| crystal | system | method | remark | common logarithm of the net per-site reaction rate in s⁻¹ at 150 °C, competition from other reactions ignored | common logarithm of the net per-site reaction rate in s⁻¹ at 250 °C, competition from other reactions ignored | common logarithm of the net per-site reaction rate in s⁻¹ at 350 °C, competition from other reactions ignored |
|---|---|---|---|---|---|---|
| a-SiO<sub>2</sub> with a surface OH coverage of 4.1 per nm² | reaction O-H* + Ru(tmm)(CO)3 → O-Ru(CO)3(tmm·H)* (Ru(tmm)(CO)3 = tricarbonyl(trimethylenemethane)ruthenium) at a full inhibitor layer of methanesulfonic acid (bound by MeSO3H + OH* → CH3SO3* + H2O; 3.4 per nm²), less one molecule per cell,, lateral cell area 1.45 nm², under 10 Pa of gas | transition-state theory on r²SCAN+rVV10 | not checked against measurements; from a constrained structure, not a true saddle; one patch of a glass that a learned potential made; the product can fall back, so it assumes a further step that takes 1 s; the slab has a lower form; with estimated vibrations | -13.9 | -14.0 | -14.0 |